{"compound": "bare (100) face of TiN", "system": "O atom (in ClMoO2; bonded to Mo, and to Ti of the surface; one of 2 alike) of the adsorbed product of the step MoO2Cl2 → MoO2Cl* + Cl*, adsorbate coverage of 0.86 per nm²", "method": "PBEsol ΔSCF on r²SCAN+rVV10 geometries", "remark": "not checked against measurements; the product may have lower forms", "ΔEB(O 1s) relative to Mo-bonded O in MoO2Cl2 gas with the surface's pre-adsorption work function added [eV]": -5.36}
{"compound": "monoclinic InGaZnO4", "space_group": "P2/m", "system": "aluminum substituting for gallium paired with the oxygen self-interstitial, Ga and Zn ordered in rows, charge 0, on the O site with 1 Ga at 1.94 Å and 3 In at 2.21 to 2.23 Å, atom: O with 1 Al at 1.84 Å, 2 Zn at 1.97 Å, 1 Ga at 2.01 Å and 1 O at 2.37 Å, 1.8 Å from the defect", "method": "r²SCAN ΔSCF", "remark": "such values missed their lab check", "oxygen 1s core-electron binding energy minus its value at the same site in the defect-free lattice [eV]": -0.02, "O 1s binding energy minus its site-averaged value in the defect-free lattice [eV]": 0.05, "initial-state term of ΔEB(O 1s) (defective minus perfect crystal, same site) [eV]": -0.25, "ΔEB(O 1s) due to final-state effects (vs. the same site in the pristine host) [eV]": 0.23}
{"compound": "low-cristobalite SiO2 (101) facet terminated by single silanols at 4.9/nm²", "system": "O atom (in C3H11HfO3Si; bonded to Si and Hf) of the adsorbed product of the step Hf-O-H* + SiMe3(NMe2) → Hf-O-SiMe3* + HNMe2 (earlier: HfCl4 binds at O-H and loses Cl as HCl, then H2O replaces the grafted group's Cl with OH, releasing HCl (three times)), adsorbate coverage of 0.61 per nm²", "method": "HSE06 ΔSCF on r²SCAN+rVV10 geometries", "remark": "not checked against measurements; the product may have lower forms", "ΔBE(O 1s) vs. gas-phase H2O (reference O bonded to 2 H) [eV]": -3.38}
{"compound": "rutile TiO2", "space_group": "P42/mnm", "system": "hydrogen in an interstitial position, charge +1, atom: O with 1 H at 0.98 Å and 3 Ti at 2.11 to 2.13 Å, 1.0 Å from the defect", "method": "PBEsol ΔSCF on r²SCAN geometries", "remark": "such values missed their lab check; r2SCAN's shift here is within 25% of that measured for like bonds", "O 1s BE shift vs. pristine crystal [eV]": 1.51}
{"compound": "Si(100)-(2×1), with one OH and one H on each dimer, and every OH on the same side of the row", "system": "O atom (in a molecule with no bond to the surface; bonded to H and C; accepting an H bond from O, donating an H bond to O) of intact adsorbed MeOH, coverage 0.85 per nm²", "method": "PBEsol ΔSCF on r²SCAN+rVV10 geometries", "remark": "not checked against measurements", "O 1s CLS (ref. O bonded to H and C in MeOH gas) [eV]": -1.78}
{"compound": "gallium zinc oxide (amorphous, 5 Ga per 1 Zn)", "system": "O atom (of a hydroxyl; neighbours Ga at 1.95 Å (which has 4 O), Ga at 1.99 Å (5 O); H at 0.977 Å; 0.98 Å from the defect) at interstitial H (charge +1; as a hydroxyl; nearest metals Ga at 2.5 Å, Ga at 2.5 Å, Zn at 2.6 Å, Zn at 2.9 Å and Ga at 3.1 Å)", "method": "HSE06 ΔSCF on r²SCAN geometries", "remark": "a learned potential made the glass; without the cell's charged background, about 0.2 eV higher per unit of positive charge", "core-electron binding energy shift ΔCEBE of O 1s from the O mean in the defect-free film [eV]": 1.76}
{"compound": "HfO2/SiO2 on Si(001) (model 2)", "system": "O atom (bonded to 1 Si at 1.60 Å and 1 Hf at 1.96 Å with an angle of 146°; 0.7 Å into the amorphous HfO2 from the SiO2/HfO2 interface nearest the channel's lower face) in a stack", "method": "PBEsol ΔSCF on HSE06 geometries", "remark": "atoms' shifts narrowly missed their lab check; one small model of the interface; includes this model's interface dipole", "O 1s BE shift (vs. mean line inside the a-SiO2 on top of the channel) [eV]": -1.81, "initial-state O 1s CLS vs. the mean line inside a-SiO2 on the upper channel face [eV]": -1.29, "core-hole screening component of the oxygen 1s XPS shift from the mean peak position inside the amorphous SiO2 covering the channel's top face [eV]": -0.52}
{"compound": "amorphous In-Zn oxide (In:Zn = 1:3)", "system": "O atom (neighbours Zn at 1.94 Å (which has 4 O), Zn at 1.96 Å (3 O), Zn at 2.16 Å (5 O), In at 2.27 Å (6 O); 2.52 Å from the defect) at an O vacancy (charge +2; the missing O was bonded to 1 In and 3 Zn; nearest metals Zn at 2.1 Å, In at 2.2 Å, Zn at 2.3 Å, Zn at 2.4 Å and In at 3.4 Å)", "method": "LAK ΔSCF on r²SCAN geometries", "remark": "not checked against measurements; a learned potential made the glass; includes a lasting rearrangement of the glass; without the cell's charged background, about 0.2 eV higher per unit of positive charge", "core-electron binding energy shift ΔCEBE of O 1s from the O mean in the defect-free film [eV]": 0.09}
{"compound": "SiO2 on Si(001) under 1.5% biaxial tension", "system": "O atom (bonded to 1 Si at 1.53 Å; 0.0 Å from the defect's centre; 5.5 Å into the amorphous SiO2 from the interface) at an O dangling bond (backed by one Si) (charge -1; 5.5 Å into the amorphous SiO2 from the interface) in a stack", "method": "PBEsol ΔSCF on HSE06 geometries", "remark": "atoms' shifts narrowly missed their lab check; one small model of the interface", "O 1s core-level shift with respect to the mean binding energy in the interior of a-SiO2 without the defect [eV]": -5.19, "initial-state part of ΔEB(O 1s) w.r.t. the mean EB of interior sites in amorphous SiO2 with the defect absent [eV]": -4.63, "final-state shift ΔEFS(O 1s) vs. the mean line inside a-SiO2 without the defect [eV]": -0.56}
{"compound": "α-Al2O3", "space_group": "R-3c", "system": "Pd on Al's site, charge +1, atom: O with 3 Al at 1.86 to 1.98 Å and 1 Pd at 1.98 Å, 2.0 Å from the defect", "method": "r²SCAN ΔSCF", "remark": "such values missed their lab check", "O 1s BE shift vs. pristine crystal [eV]": 0.45, "initial-state O 1s binding-energy shift with respect to the pristine crystal [eV]": 1.25, "ΔEB(O 1s) due to final-state effects (vs. the pristine host) [eV]": -0.80}
{"compound": "a-In–Ga–Zn–O with cation ratio In:Ga:Zn = 2:2:1", "system": "O atom (of a hydroxyl; neighbours Zn at 2.01 Å (which has 4 O), In at 2.14 Å (6 O), In at 2.54 Å (6 O); H at 0.981 Å; 0.98 Å from the defect) at interstitial H (charge -1; as a hydroxyl; nearest metals Zn at 2.5 Å, In at 2.7 Å, Zn at 2.7 Å, In at 3.0 Å and Ga at 3.1 Å)", "method": "LAK ΔSCF on r²SCAN geometries", "remark": "a learned potential made the glass; metals trap two of the electrons, and in HSE06 such forms are almost never as stable as charge +1; without the cell's charged background, about 0.2 eV higher per unit of positive charge", "core-electron binding energy shift ΔCEBE of O 1s from the O mean in the defect-free film [eV]": 1.50}
{"compound": "SiO2 on the polar faces of 4H-SiC", "system": "O atom (bonded to 1 H at 0.98 Å and 2 Si at 1.76 Å; 4.2 Å from the defect's centre; 4.3 Å into the amorphous SiO2 from the interface at the Si face (0001) of 4H-SiC) at an O vacancy (charge +2; 3.8 Å into the amorphous SiO2 from the interface at the C face (000-1) of 4H-SiC) in a stack", "method": "r²SCAN ΔSCF on HSE06 geometries", "remark": "atoms' shifts narrowly missed their lab check; one small model of the interface; atoms move off their sites; not converged with the cell's size", "O 1s core-level shift with respect to the mean binding energy in the interior of a-SiO2 without the defect [eV]": 3.88}
{"compound": "a-In–Ga–Zn–O with cation ratio In:Ga:Zn = 2:1:1", "system": "O atom (neighbours Zn at 1.92 Å (which has 4 O), In at 2.06 Å (6 O), In at 2.13 Å (6 O), In at 2.23 Å (5 O); 3.37 Å from the defect) at an O vacancy holding one H (charge -1; as H on metal; the missing O was bonded to 1 In and 2 Ga; nearest metals Ga at 1.9 Å, In at 2.0 Å, Ga at 2.7 Å, Zn at 3.1 Å and Zn at 3.3 Å)", "method": "LAK ΔSCF on r²SCAN geometries", "remark": "not checked against measurements; a learned potential made the glass; it may ionize in a larger cell; metals trap two of the electrons, and in HSE06 such forms are almost never as stable as charge +1; without the cell's charged background, about 0.2 eV higher per unit of positive charge", "core-electron binding energy shift ΔCEBE of O 1s from the O mean in the defect-free film [eV]": 0.07}
{"compound": "Ga2O3 with an amorphous structure", "system": "O atom (neighbours Ga at 1.85 Å (which has 4 O), Ga at 1.90 Å (5 O), Ga at 1.99 Å (4 O); H at 2.21 Å; 2.22 Å from the defect) at interstitial H (charge -1; as H on metal; nearest metals Ga at 1.6 Å, Ga at 1.7 Å, Ga at 2.5 Å, Ga at 2.6 Å and Ga at 3.2 Å)", "method": "r²SCAN ΔSCF", "remark": "not checked against measurements; a learned potential made the glass; usually not the lowest form at this charge; without the cell's charged background, about 0.2 eV higher per unit of positive charge", "core-electron binding energy shift ΔCEBE of O 1s from the O mean in the defect-free film [eV]": -0.29}
{"compound": "HfZrO4", "space_group": "Pc", "system": "vacancy of O next to interstitial H, polar orthorhombic phase, Hf and Zr in alternate (001) planes, charge -3, on the O site with 2 Zr at 2.04 to 2.16 Å and 1 Hf at 2.13 Å, atom: O with 2 Hf at 2.05 to 2.14 Å and 2 Zr at 2.05 to 2.85 Å, 4.0 Å from the defect", "method": "r²SCAN ΔSCF", "remark": "such values missed their lab check", "oxygen 1s core-electron binding energy minus its value at the same site in the defect-free lattice [eV]": -0.79, "O 1s binding energy minus its site-averaged value in the defect-free lattice [eV]": -0.57, "initial-state term of ΔEB(O 1s) (defective minus perfect crystal, same site) [eV]": -0.78, "ΔEB(O 1s) due to final-state effects (vs. the same site in the pristine host) [eV]": -0.01}
{"compound": "a-ZrO2/a-Al2O3 stack", "system": "O atom (bonded to 1 Al at 1.84 Å and 2 Zr at 2.06 to 2.10 Å; 1.7 Å from the defect's centre; 1.3 Å into the amorphous ZrO2 from the interface) at an O vacancy (charge +2; 1.7 Å into the amorphous ZrO2 from the interface) in a stack", "method": "HSE06 ΔSCF", "remark": "atoms' shifts narrowly missed their lab check; one small model of the interface; includes a wider rearrangement of the stack", "O 1s core-level shift with respect to the mean binding energy in the interior of a-ZrO2 without the defect [eV]": 0.89}
{"compound": "amorphous HfO2 with 6.7 OH groups/nm²", "system": "O atom (bonded to C, and to Hf of the surface) of intact adsorbed tBuCOOH, adsorbate coverage of 0.84 per nm²", "method": "r²SCAN ΔSCF on r²SCAN+rVV10 geometries", "remark": "not checked against measurements; one small patch, and a learned potential made the glass; at best metastable, as a reacted form is lower", "core-level O 1s binding-energy shift (relative to O bonded to C in gaseous tBuCOOH) [eV]": -0.75, "initial-state part of the O 1s shift (relative to O bonded to C in gaseous tBuCOOH) [eV]": 0.72, "final-state (screening) part of the O 1s shift (relative to O bonded to C in gaseous tBuCOOH) [eV]": -1.47}
{"compound": "a-Al2O3/a-InGa3Zn2O8 stack", "system": "O atom (bonded to 1 Ga at 1.89 Å, 1 Zn at 1.93 Å and 1 W at 1.97 Å; bonded to the added W; 1.9 Å into the amorphous InGa3Zn2O8 from the interface) at W on Ga's site with added H (charge +3; spin moment 1 μB; 2.7 Å into the amorphous InGa3Zn2O8 from the interface) in a stack", "method": "PBEsol ΔSCF on HSE06 geometries", "remark": "atoms' shifts narrowly missed their lab check; one small model of the interface; the mean of any spin-split line; includes a wider rearrangement of the stack; a lower structure may be missing", "O 1s binding energy shift with respect to the same atom without the defect [eV]": 0.75}
{"compound": "indium gallium oxide (amorphous, 1 In per 1 Ga)", "system": "O atom (of a hydroxyl; neighbours Ga at 1.98 Å (which has 5 O), Ga at 2.04 Å (5 O), In at 2.44 Å (5 O); H at 1.001 Å; 1.0 Å from the defect) at interstitial H (charge -1; as a hydroxyl; nearest metals Ga at 2.4 Å, Ga at 2.5 Å, Ga at 2.5 Å, Ga at 2.8 Å and In at 2.9 Å)", "method": "HSE06 ΔSCF on r²SCAN geometries", "remark": "a learned potential made the glass; it may ionize in a larger cell; metals trap two of the electrons, and in HSE06 such forms are almost never as stable as charge +1; includes a lasting rearrangement of the glass; without the cell's charged background, about 0.2 eV higher per unit of positive charge", "core-electron binding energy shift ΔCEBE of O 1s from the O mean in the defect-free film [eV]": 0.77}